Q: What does rev-vdW-DF2 give for solid Lu(C9H15O2)3(bipy) (C9H15O2 has SMILES CC(C)C(=O)C=C([O-])C(C)C) (molecular crystal, space group P-1, 4 formula units per primitive cell, hypothetical packing copied from the Er analogue)?
A: The mean bond length ⟨d(Lu–O)⟩ is 2.263 angstrom, the mean bond length ⟨d(Lu–N)⟩ is 2.516 angstrom, the shortest O···H contact between neighbouring molecules is 2.33 angstrom, the shortest C···H contact between neighbouring molecules is 2.64 angstrom, the closest intermolecular H···H contact is 2.13 angstrom and the shortest Lu···C contact between neighbouring molecules is 4.20 angstrom.

Q: What does rev-vdW-DF2 give for solid Lu(phen)(acac)3 (molecular crystal, space group P21/c, 4 formula units per primitive cell, hypothetical packing copied from the Er analogue)?
A: The mean bond length ⟨d(Lu–O)⟩ is 2.269 angstrom, the mean bond length ⟨d(Lu–N)⟩ is 2.483 angstrom, the shortest O···H contact between neighbouring molecules is 2.23 angstrom, the shortest C···H contact between neighbouring molecules is 2.56 angstrom, the closest intermolecular H···H contact is 2.23 angstrom and the shortest Lu···C contact between neighbouring molecules is 4.05 angstrom.